DFT results

Ca2FeMo3O12 (C2/c)
functional: r²SCAN+U
theoretical density: 4.62 g/cm^3
E_compound − E_competing phases: 35 meV/atom

wurtzite beryllium telluride (P6_3mc)
functional: DFT (r2SCAN)
mean linear thermal expansion coefficient at 300 K within the full quasi-harmonic approximation (r2SCAN): 8.6 ppm/°C
fraction of the positive contribution to thermal expansion canceled by modes with negative Grüneisen parameters at 300 K (r2SCAN): 1 %
experiment: BeTe (zinc blende, F-43m): linear thermal expansion coefficient = 7.66 10⁻⁶/K (300 K)

LiCa2AlSi2 (Ibam)
functional: DFT-PBEsol
theoretical E_gap: 0.00 eV

Cs4KNiO4 (Pbca)
functional: r²SCAN+U
volume: 25.6 A^3/atom

ScWN2 (P63/mmc)
functional: DFT (r2SCAN)
K0: 299 GPa

Sb4O5Cl2 (P2_1/c)
functional: r²SCAN+rVV10 with the gap of HSE06, with independent particles
thin-film extinction coefficient (k) at λ = 193 nm: 1.47
real part of the film's complex refractive index at 193 nm: 2.24

Li2Cu7NbV2Te12 (Cmm2), (100) surface
functional: DFT (r2SCAN)
E_surf: 0.62 J m⁻²

TlBaCu4Se4 (Cmmm)
functional: DFT (r2SCAN)
heat of formation: -0.69 eV per atom

ThFeCo3Sn3Sb9 (R3)
functional: hybrid DFT (HSE06)
theoretical smallest direct gap: 0.65 eV

Y3InSe6 (Cmc2_1)
functional: r²SCAN+rVV10
net spin moment: 0.00 Bohr magnetons per atom

Ti4N3 (R-3m)
functional: DFT (r2SCAN)
volume: 10.7 A^3/atom

W5Al3 (P4/mmm)
functional: DFT (r2SCAN)
heat of formation: 0.07 eV per atom

ScTi4C4O (P4/nmm)
functional: DFT (r2SCAN)
r2SCAN electron-phonon resistivity at 300 K in the lowest-resistivity direction, including any SOC correction: 24.18 uOhm cm

KNaRuOsO6 (R-3)
functional: hybrid DFT (HSE06)
theoretical smallest direct gap: 1.45 eV

InAlO3 (Pnma)
functional: DFT (r2SCAN)
theoretical density: 5.31 g/cm^3
E_compound − E_competing phases: 19 meV/atom
cohesive energy: 5.46 eV per atom

Hg2Cd(AsF6)F (P31c)
functional: r²SCAN+rVV10
net spin moment: 0.00 Bohr magnetons per atom

GaSiSe3 (R-3)
functional: G0W0 with spin-orbit coupling
theoretical E_gap: 1.58 eV

Ho2PdGe6 (Amm2)
functional: r²SCAN, for the best-conducting or the mean polarisation
ħω_p of the lowest plasmon (most conductive polarisation or polarisation average): 15.76 eV

β-As2Te3 (R-3m)
functional: rev-vdW-DF2
heat of formation: -0.01 eV per atom
experiment: As2Te3 (C2/m): formation enthalpy = -9 kcal/mol, or -0.078 eV/atom (298 K)

brannerite-type cadmium metavanadate
functional: r²SCAN+U
K0: 87 GPa

(11-1) Cd2SbAs surface (P2_1/c)
functional: r²SCAN+rVV10
E_surf: 0.58 J m⁻²

AlSn2F7 (C2/m)
functional: DFT (r2SCAN)
net spin moment: 0.00 Bohr magnetons per atom

Zn2AlTaN4 (Pna2_1)
functional: hybrid DFT (HSE06)
net spin moment: 0.00 Bohr magnetons per atom

C14 MoBe2
functional: DFT-PBEsol
volume: 10.2 A^3/atom